{"formula": "Rb4CaCd3Cl12", "sg": "Im-3m", "xc": "RPBE", "remark": "doubtful: it includes the strain energy of another functional's geometry", "alloy formation enthalpy from the Pm-3m parent compounds RbCaCl3 and RbCdCl3 [meV atom⁻¹]": 0.602}